Computed values

compound, space group, method, remark, result
sodium cobalt tin oxide Na2CoSnO4, "C2/m, no. 12", PET-OMat-S (machine-learned potential), without LO-TO splitting, highest optical phonon frequency at Γ 537 cm-1
Ge2CO2, "I-4m2, no. 119", MACE-MPA-0+D3(BJ) (machine-learned potential), -, second-order elastic constant C44 50.93 GPa; Voigt-Reuss-Hill Poisson ratio ν_VRH 0.254